Simulation summary

Within r2SCAN, an In atom (bonded to 5 O and 1 H; to 5 O without the defect; 2.04 Å from the defect) at interstitial H (charge -1; as H on metal; nearest metals Zn at 1.7 Å, In at 2.0 Å, Zn at 2.5 Å, In at 3.1 Å and In at 3.3 Å) in amorphous In-Zn mixed oxide with a molar In-to-Zn ratio of 2:1 (remark: not checked against measurements; a learned potential made the glass; usually not the lowest form at this charge; includes a lasting rearrangement of the glass; without the cell's charged background, about 0.2 eV higher per unit of positive charge; with the core hole its sign may differ) is found to have an initial-state In 1s core-level binding energy shift relative to the In average in the defect-free film of -0.42 eV and a change in the atom's initial-state In 1s binding energy on introducing the defect of -0.15 eV.
An In atom (bonded to 5 O; 2.88 Å from the defect) at interstitial H (charge +1; as a hydroxyl; nearest metals In at 2.5 Å, In at 2.7 Å, In at 2.9 Å, In at 3.0 Å and In at 3.1 Å) in amorphous In-Ga mixed oxide with a molar In-to-Ga ratio of 3:1 was studied in r2SCAN (remark: not checked against measurements; a learned potential made the glass; without the cell's charged background, about 0.2 eV higher per unit of positive charge; with the core hole its sign may differ), where its initial-state In 1s core-level binding energy shift relative to the In average in the defect-free film equals -0.08 eV and its change in the atom's initial-state In 1s binding energy on introducing the defect equals 0.03 eV.